HfN (hafnium nitride) (space group Fm-3m), Co solute, element-rich limits at μ_i = μ_i(pure element) or where a vacancy formation energy reaches zero, other compounds neglected
functional: PBEsol on r2SCAN geometries
remark: the same calculation in r2SCAN missed its lab check
Q (V_Hf mechanism, equilibrium, Hf-rich, from the most stable site): 6.50 eV
Hf-rich equilibrium activation enthalpy of diffusion via V_N, with its most stable site as the zero of energy: 2.84 eV
N-rich equilibrium activation enthalpy of diffusion via V_Hf, with its most stable site as the zero of energy: 3.01 eV
Q (V_N mechanism, equilibrium, N-rich, from the most stable site): 6.95 eV